Simulation summary

We ran r²SCAN ΔSCF on r²SCAN+rVV10 geometries on a surface Al atom (bonded to 3 O, and to Cl of the adsorbate; 0.7 Å above the adsorbate-free surface's top heavy atom; one of 2 alike) beside reacted BCl3 (split into BCl2 (on Al and O) and Cl (on Al)) on clean α-Al2O3(0001) slab (coverage 0.73 per nm²) (remark: its lab check passed, but had no case like this; its calibration, in a metal, may not carry over; other products may be lower) and found that its Al 2p3/2 core-electron binding energy (CEBE) from the adsorbate-free substrate's vacuum level on a scale anchored to one measured line is 78.66 eV.